DFT results

[r²SCAN+U+rVV10] SrCdMn2Cl8 in P2/m: electron density of states mass = 0.53 m_e, effective density of conduction states at 300 K = 9.8e+18 per cm³, distance to the next conduction band of its spin = 0.38 eV, hole mass = 1.7 m_e, hole density of states mass = 2.7 m_e, effective density of valence states at 300 K = 1.1e+20 per cm³
[r2SCAN] Ba3Pt2Zn4 in C2/m: electrons per atom (filled shells, Ba 5p) = 6.0, band centre from the Fermi level (filled shells, Ba 5p) = -13.85 eV, electrons per atom (filled shells, Pt 5d) = 9.5, band centre from the Fermi level (filled shells, Pt 5d) = -2.88 eV, electrons per atom (filled shells, Zn 3d) = 10, band centre from the Fermi level (filled shells, Zn 3d) = -7.48 eV